Simulation summary

Formula; Symmetry; Case; Method; Calculated band gap E_g [eV]
Hf2PtS2Se4; Cm; -1% uniaxial strain along [001]; OFR2; 0.8